Relaxed structures from a DFT study of the step MoO2Cl2 → MoO2Cl* + Cl* on Ru(0001), with a quarter layer of O in hcp hollows (2×2)

They can include metastable forms, forms that only their symmetry keeps from distorting, and reference structures, such as a clean host or a free molecule. Many lattices were held, and may come from another functional. Learned potentials proposed many of the starting structures, and made any amorphous part.

A slab (2 Cl, 1 Mo, 6 O and 64 Ru atoms), relaxed in r2SCAN+rVV10 with the first 32 atoms held:
73
Lattice="10.788 0 0 -5.394 9.3427 0 0 0 20" pbc="T T F"
Ru 0 1.557 4.75
Ru 2.697 1.557 4.75
Ru 5.394 1.557 4.75
Ru 8.091 1.557 4.75
Ru -1.348 3.893 4.75
Ru 1.348 3.893 4.75
Ru 4.045 3.893 4.75
Ru 6.743 3.893 4.75
Ru -2.697 6.228 4.75
Ru 0 6.228 4.75
Ru 2.697 6.228 4.75
Ru 5.394 6.228 4.75
Ru -4.045 8.564 4.75
Ru -1.348 8.564 4.75
Ru 1.348 8.564 4.75
Ru 4.045 8.564 4.75
Ru 1.348 0.779 6.876
Ru 4.045 0.779 6.876
Ru 6.743 0.779 6.876
Ru 9.44 0.779 6.876
Ru 0 3.114 6.876
Ru 2.697 3.114 6.876
Ru 5.394 3.114 6.876
Ru 8.091 3.114 6.876
Ru -1.348 5.45 6.876
Ru 1.348 5.45 6.876
Ru 4.045 5.45 6.876
Ru 6.743 5.45 6.876
Ru -2.697 7.786 6.876
Ru 0 7.786 6.876
Ru 2.697 7.786 6.876
Ru 5.394 7.786 6.876
Ru 0.011 1.548 8.974
Ru 2.7 1.527 9.017
Ru 5.392 1.548 8.975
Ru 8.096 1.533 9.028
Ru -1.325 3.899 8.989
Ru 1.332 3.909 9.027
Ru 4.074 3.911 9.033
Ru 6.723 3.888 8.968
Ru -2.697 6.23 9.002
Ru 0.017 6.208 9.01
Ru 2.703 6.21 8.963
Ru 5.396 6.206 9.013
Ru -4.035 8.574 9.029
Ru -1.346 8.585 9.01
Ru 1.367 8.561 9.029
Ru 4.038 8.563 9.024
Ru 8.094 3.148 11.002
Ru -0.018 7.762 11.025
Ru 6.85 0.71 11.105
Ru 9.337 0.726 11.094
Ru 1.399 0.757 11.136
Ru 4.018 0.768 11.135
Ru 2.698 3.115 11.053
Ru -0.008 3.196 11.086
Ru 5.397 3.195 11.087
Ru -1.316 5.418 11.058
Ru 1.252 5.394 11.109
Ru 4.134 5.377 11.114
Ru 6.727 5.408 11.135
Ru -2.648 7.821 11.081
Ru 5.411 7.767 11.068
Ru 2.691 7.86 11.103
O -0.104 1.574 12.231
O 5.518 1.574 12.237
O 2.689 6.2 12.23
O -2.732 4.939 12.679
Cl 2.705 1.654 13.05
O -2.393 7.74 13.2
Cl 5.256 7.703 13.517
Mo -3.52 6.43 13.583
O 7.16 5.926 15.192

A slab (2 Cl, 1 Mo, 6 O and 64 Ru atoms), relaxed in rev-vdW-DF2 with the first 32 atoms held:
73
Lattice="10.788 0 0 -5.394 9.3427 0 0 0 20" pbc="T T F"
Ru 0 1.557 4.75
Ru 2.697 1.557 4.75
Ru 5.394 1.557 4.75
Ru 8.091 1.557 4.75
Ru -1.348 3.893 4.75
Ru 1.348 3.893 4.75
Ru 4.045 3.893 4.75
Ru 6.743 3.893 4.75
Ru -2.697 6.228 4.75
Ru 0 6.228 4.75
Ru 2.697 6.228 4.75
Ru 5.394 6.228 4.75
Ru -4.045 8.564 4.75
Ru -1.348 8.564 4.75
Ru 1.348 8.564 4.75
Ru 4.045 8.564 4.75
Ru 1.348 0.779 6.876
Ru 4.045 0.779 6.876
Ru 6.743 0.779 6.876
Ru 9.44 0.779 6.876
Ru 0 3.114 6.876
Ru 2.697 3.114 6.876
Ru 5.394 3.114 6.876
Ru 8.091 3.114 6.876
Ru -1.348 5.45 6.876
Ru 1.348 5.45 6.876
Ru 4.045 5.45 6.876
Ru 6.743 5.45 6.876
Ru -2.697 7.786 6.876
Ru 0 7.786 6.876
Ru 2.697 7.786 6.876
Ru 5.394 7.786 6.876
Ru 0.011 1.549 8.983
Ru 2.7 1.53 9.022
Ru 5.392 1.549 8.984
Ru 8.095 1.537 9.034
Ru -1.327 3.898 8.996
Ru 1.333 3.907 9.03
Ru 4.072 3.91 9.036
Ru 6.726 3.887 8.977
Ru -2.697 6.231 9.008
Ru 0.014 6.21 9.015
Ru 2.702 6.212 8.972
Ru 5.395 6.21 9.02
Ru -4.036 8.574 9.036
Ru -1.346 8.583 9.017
Ru 1.365 8.561 9.033
Ru 4.039 8.563 9.029
Ru 8.095 3.147 11.024
Ru -0.016 7.762 11.041
Ru 6.846 0.714 11.118
Ru 9.341 0.73 11.106
Ru 1.395 0.757 11.149
Ru 4.022 0.768 11.149
Ru 2.698 3.117 11.07
Ru -0.007 3.193 11.099
Ru 5.395 3.193 11.1
Ru -1.318 5.423 11.07
Ru 1.259 5.398 11.12
Ru 4.127 5.381 11.124
Ru 6.73 5.415 11.137
Ru -2.648 7.817 11.102
Ru 5.41 7.768 11.084
Ru 2.69 7.857 11.117
O -0.106 1.575 12.262
O 5.521 1.576 12.268
O 2.689 6.204 12.263
O -2.726 4.919 12.688
Cl 2.706 1.659 13.059
O -2.39 7.745 13.218
Cl 5.257 7.692 13.526
Mo -3.517 6.418 13.604
O 7.161 5.914 15.226

A slab (2 Cl, 1 Mo, 6 O and 64 Ru atoms), relaxed in PBEsol with the first 32 atoms held:
73
Lattice="10.788 0 0 -5.394 9.3427 0 0 0 20" pbc="T T F"
Ru 0 1.557 4.75
Ru 2.697 1.557 4.75
Ru 5.394 1.557 4.75
Ru 8.091 1.557 4.75
Ru -1.348 3.893 4.75
Ru 1.348 3.893 4.75
Ru 4.045 3.893 4.75
Ru 6.743 3.893 4.75
Ru -2.697 6.228 4.75
Ru 0 6.228 4.75
Ru 2.697 6.228 4.75
Ru 5.394 6.228 4.75
Ru -4.045 8.564 4.75
Ru -1.348 8.564 4.75
Ru 1.348 8.564 4.75
Ru 4.045 8.564 4.75
Ru 1.348 0.779 6.876
Ru 4.045 0.779 6.876
Ru 6.743 0.779 6.876
Ru 9.44 0.779 6.876
Ru 0 3.114 6.876
Ru 2.697 3.114 6.876
Ru 5.394 3.114 6.876
Ru 8.091 3.114 6.876
Ru -1.348 5.45 6.876
Ru 1.348 5.45 6.876
Ru 4.045 5.45 6.876
Ru 6.743 5.45 6.876
Ru -2.697 7.786 6.876
Ru 0 7.786 6.876
Ru 2.697 7.786 6.876
Ru 5.394 7.786 6.876
Ru 2.702 6.212 8.95
Ru 0.01 1.549 8.958
Ru 2.699 1.528 8.993
Ru 5.392 1.55 8.958
Ru 8.096 1.535 9.007
Ru -1.325 3.899 8.971
Ru 1.331 3.909 9.004
Ru 4.074 3.912 9.007
Ru 6.725 3.886 8.951
Ru -2.697 6.232 8.982
Ru 0.014 6.208 8.989
Ru 5.396 6.208 8.993
Ru -4.034 8.574 9.009
Ru -1.347 8.583 8.992
Ru 1.367 8.562 9.005
Ru 4.039 8.564 9.003
Ru 2.698 3.116 11.019
Ru -0.007 3.195 11.05
Ru 8.095 3.151 10.976
Ru -1.322 5.42 11.023
Ru -0.016 7.761 10.99
Ru 5.41 7.766 11.038
Ru 6.845 0.714 11.067
Ru 9.34 0.73 11.058
Ru 1.394 0.761 11.098
Ru 4.02 0.771 11.096
Ru 5.394 3.193 11.05
Ru 1.256 5.399 11.069
Ru 4.125 5.381 11.072
Ru 6.73 5.407 11.081
Ru -2.646 7.819 11.057
Ru 2.69 7.862 11.067
O -0.102 1.577 12.188
O 5.515 1.574 12.192
O 2.686 6.207 12.183
O -2.726 4.92 12.612
Cl 2.707 1.653 12.959
O -2.412 7.749 13.14
Cl 5.256 7.662 13.44
Mo -3.524 6.416 13.516
O 7.154 5.922 15.134
